wurtzite CoO(0001) with 5.7 bridging OH per nm² (a model of native cobalt oxide), reaction [C5H7O2]* + Ru(EtCp)2 → EtCp* + [C5H7O2]Ru(EtCp)* (Ru(EtCp)2 = bis(ethylcyclopentadienyl)ruthenium) at a full inhibitor layer of acetylacetone (enol) (bound by Hacac + OH* → C5H7O2* + H2O; 2.8 per nm²), 1.40 nm² surface unit cell, gas-phase pressure of 10 Pa by transition-state theory on HSE06-D3(BJ)//r²SCAN+rVV10 (remark: not checked against measurements; a structure isn't fully relaxed; from a constrained structure, not a true saddle; the final products' energy is unknown; with estimated vibrations) => lg(r_net / s⁻¹) per site, competing pathways excluded, T = 150 °C -77.1, lg(r_net / s⁻¹) per site, competing pathways excluded, T = 250 °C -62.5, lg(r_net / s⁻¹) per site, competing pathways excluded, T = 350 °C -52.6
dehydrated a-SiO2 (1.4 free OH nm⁻², strained and exposed Si), reaction MoOCl4 → MoOCl4* (with its Mo=O added across a bond of the surface's Si, which opens), in-plane cell area 1.45 nm² by rev-vdW-DF2//r²SCAN+rVV10 (remark: r2SCAN+rVV10 missed its lab check on barriers; one patch of a glass that a learned potential made; the slab has a lower form) => reaction barrier from the adsorbed state 0.41 eV, apparent activation energy relative to the separated reactants -0.30 eV
unimolecular gas-phase decomposition of AsH2(SH) to AsH2 + SH by ωB97M-V//ωB97X-D3(BJ) (remark: not checked against measurements) => bond cleavage energy at 0 K 2.54 eV
monoclinic hafnium dioxide, Hf interstitial, net magnetization 0 μB (q = +2), 1 μB (q = +1) by HISS (remark: a lower electronic state was found; such values missed their lab check) => vertical luminescence energy for conduction-band electron capture, initial defect charge +2 0.79 eV, optical ionization energy (vertical) for electron detrapping from charge +1 2.47 eV
oxygen interstitial (O_i) in a-InGaZnO4 quenched at a rate of 270 K/ps, at a site where it rests at charge 0 as a peroxide ion, with O bonded to Ga at 1.84 Å, Zn at 2.01 Å, and O bonded to In at 2.13 Å by DD-PBE0 (remark: a learned potential made the glass; not checked against measurements, and a related check on crystals missed; a single hole may be bound too weakly; one site in one model; a lower form of another sort isn't counted) => effective correlation energy U -0.53 eV
Mo2N (dimolybdenum nitride) in I4_1/amd, tetragonal, Ta diffusion by exchange with a vacancy, replacing molybdenum, with a molybdenum-site vacancy as its partner by optB86b-vdW on r²SCAN geometries (remark: not checked against measurements; the host's order may not be its lowest; the perfect host can distort, which makes this less sure) => impurity–vacancy binding energy (positive if attractive) 0.04 eV
aqueous reaction Si(SiH3)3-OH + HF (Si–O cleavage, silicon cluster model), 3 additional explicit water molecules, 1 M etchant, associative mechanism by ωB97M-V/SMD//B3LYP-D4 (remark: this method missed its lab check; in ωB97M-V/SMD it lies below a neighboring minimum, so is no barrier from that side) => G(TS2) − ΣG(isolated reactants) for Si–O bond breaking with 2 H transfers at 25 °C 62.5 kJ/mol
second transition state in the aqueous cleavage of the Si-O bond of Si(OSiH3)2(NH2)-OSiH3 (a cluster model of silicon oxynitride) by HF with H3O⁺, 3 further explicit waters, etchant at 1 mol/L, its parts already together, associative path; at this point: Si-O forms by B3LYP-D4/C-PCM => r(Si–O_leaving) 1.741 Å, magnitude of the imaginary frequency ν‡ 68 cm⁻¹, forming Si–O bond distance 2.943 Å, ∠(incoming group···central atom–leaving group) 86 deg
Al(N(CH3)2)Cl2 adsorbed at the Al/Sc-terminated (111) face of Al3Sc by detailed balance with unit sticking on RPBE//rev-vdW-DF2 (remark: the same calculation in rev-vdW-DF2 missed its lab check on binding energies) => log10 of the desorption rate constant in s⁻¹ at 200 °C 10.2, log10 of the desorption rate constant in s⁻¹ at 300 °C 11.6, log10 of the desorption rate constant in s⁻¹ at 400 °C 12.5
C (carbon) in Fd-3m, cubic, substitutional As, +1 charge state, excluding phonon scattering by free carriers by r²SCAN + T-matrix and Boltzmann transport (remark: this method missed its lab check on dopants that give free carriers) => phononic thermal conductivity at 300 K with 1 × 10¹⁷ defects per cubic centimeter 2320 W/mK, lattice thermal conductivity κL (300 K, 1e18 defects/cm³) 2160 W/mK, phonon thermal conductivity at 300 K and a defect density of 1 × 10¹⁹ cm⁻³ 1510 W/mK, lattice thermal conductivity at 300 K for a defect concentration of 1 × 10²⁰ cm⁻³ 585 W/mK
F2 on Si(100)-(2×1) where every dimer carries one OH on one atom and one H on the other, the OH always on the same side of the row, coverage 0.85 per nm², reacted: split into 2 × F (on Si), 1 F-F bond opened by r²SCAN+rVV10 => nonlocal dispersion contribution to the adsorption energy -0.12 eV
zinc-blende Si0.5Ge0.5, Ge interstitial, an ordered alloy, charge +1, spin 1/2, about Cs symmetry, nucleus: Ge with 3 Si at 2.39 to 2.42 Å and 1 Ge at 2.48 Å, 3.19 Å from the atom with the most spin by HSE06 (remark: this charge is never the stable one) => spin density integrated over the atom's Voronoi cell 0.029 electrons, integrated s spin density inside the atomic PAW sphere 0.005 electrons, atomic p spin population ρp (PAW sphere) 0.009 electrons, d-orbital spin population in the atom's PAW sphere 0.002 electrons
TiSi2 (titanium disilicide) in Fddd, orthorhombic, N substituting for Ti in an off-center position, a < b < c by r²SCAN => defect relaxation volume (192-site supercell) 2.2 Å³, d_min(defect–Si) 1.72 Å, distance of the N defect atom from the centre of its site 1.41 Å, Bader charge of the N defect atom -2.16 e
the reaction Ru(dmbd)(CO)3* → Ru(dmbd)(CO)2* + CO* on Ru(0001), dmbd: 2,3-dimethylbutadiene by harmonic transition-state theory on r²SCAN+rVV10//rev-vdW-DF2 (remark: the same calculation in rev-vdW-DF2 missed its lab check on barriers; a ligand is bound by another atom than usual) => 200 °C forward rate constant, log10(k/s⁻¹) 10.5, 300 °C forward rate constant, log10(k/s⁻¹) 10.9, 400 °C forward rate constant, log10(k/s⁻¹) 11.2
gas-phase dissociation SnHEt⁺ → SnEt + H⁺ by ωB97M-V//ωB97X-D3(BJ) (remark: not checked against measurements) => dissociation energy D_0 8.22 eV
4H-silicon carbide in P6_3mc, hexagonal, C-site O, k-type C site, M = 1 μB (q = +1), M = 0 μB (q = 0), metastable structure at q = +1 by HISS (remark: such values missed their lab check) => 0 K emission peak width (FWHM) for capture of a VBM hole by the 0 charge state 0.54 eV
HCl adsorbed on bare α-Al2O3(1-102), coverage 0.82 per nm², reacted: split into Cl (on Al) and H (on O), 1 Cl-H bond opened by RPBE-D3//r²SCAN+rVV10 (remark: not checked against measurements; other products may be lower) => reactive chemisorption energy, gas-phase reference (negative = exothermic) -1.88 eV
zinc-blende ZnS in F-43m, P migration by the interstitial mechanism, path: the lowest for long-range travel, charge -1 by r²SCAN (remark: a rival form or path lies close; not checked against measurements) => lowest principal value of the migration dipole tensor, P_saddle − ⟨P_ground⟩ with the ground state averaged over its orientations (positive when it dilates the lattice) -5.8 eV, middle eigenvalue of ΔP = P_saddle − ⟨P_ground state⟩, with ⟨ ⟩ the average over orientations (positive for lattice expansion) 1.9 eV, largest principal value of the saddle-point elastic dipole tensor relative to the orientationally averaged ground-state dipole tensor (positive for lattice expansion) 4.6 eV
WO2Cl2* → WOCl2* + O* on W(110) by r²SCAN+rVV10//rev-vdW-DF2 (remark: the same calculation in rev-vdW-DF2 missed its lab check; a pose with a barely broken bond is lower; the saddle has no imaginary mode on a rigid slab; it probably has a faster way to split; further bonds break past the saddle) => forward barrier Ea,fwd, referenced to the adsorbed reactant 0.24 eV
Ir(111), with a quarter layer of O in fcc hollows (2×2), C atom (in C2H5; bonded to 2 H and C, and to O of the surface) of reacted AlEt3 (split into C4H10Al (on Ir and O) and C2H5 (on O)), coverage 0.98 per nm² by RPBE ΔSCF on r²SCAN+rVV10 geometries (remark: its lab check passed, but had no case like this; other products may be lower) => C 1s core-level binding energy relative to EF (calibrated against one experimental peak) 285.84 eV
a free-standing (110) film of 8 cation layers cut from polar orthorhombic (Pca21) ZrO2, polar axis c, with 1 HF taken up on each face per 37 Å² cell by r²SCAN+rVV10 (remark: not checked against measurements; sensitive to the arrangement of H; the k-mesh can miss a band edge) => ionization energy averaged over both surfaces 7.46 eV, χ (mean of both faces) 3.09 eV, calculated band gap (counting any surface states) 4.37 eV
hydrogenated amorphous silicon, with 10% H (modelled as H12Si108), reaction Si-Si + NH3 → Si-NH2 + H-Si of one molecule with one Si-Si bond, at one 2.36 Å bond picked as typical, with the attacked Si bonded to 4 Si, and the leaving Si to 4 Si at angles of 88°, 102° and 111° to the bond, at the transition state by r²SCAN+rVV10 (remark: a learned potential made the glass; other bonds change too; a higher saddle may lie on the way) => imaginary frequency (rest of the glass fixed) 813 cm⁻¹, Si(attacked)–Si(leaving) distance 2.62 Å, distance between the attacked Si and the N of the molecule 2.57 Å, distance between the attacking molecule's nitrogen and the transferring hydrogen 1.67 Å, interatomic distance between the departing Si and the migrating H 1.72 Å
ScCu2Si2 in I4/mmm by r²SCAN + Boltzmann transport (remark: this method missed its lab check) => ρph along the a axis at 673 K 23.5 μΩ-cm, c-axis phonon-limited resistivity at 673 K 26.0 μΩ-cm, orientationally averaged phonon-limited resistivity at 673 K 24.2 μΩ-cm
OH-terminated amorphous Ta2O5 (4.7 OH nm⁻²), reaction O-H* + Mo(NMe2)4 → O-Mo(NMe2)3* + HNMe2 (with further changes of bonds; Mo(NMe2)4 = tetrakis(dimethylamido)molybdenum), 1.27 nm² surface unit cell, gas-phase pressure of 10 Pa by transition-state theory on optB88-vdW//r²SCAN+rVV10 (remark: not checked against measurements; one patch of a glass that a learned potential made; other bonds change too; the path was followed in a higher electronic state; the slab has a lower form; with estimated vibrations) => Arrhenius activation energy for product desorption into the gas phase at 250 °C 0.81 eV, log10(k_des/s⁻¹) of the gaseous product at 250 °C 6.1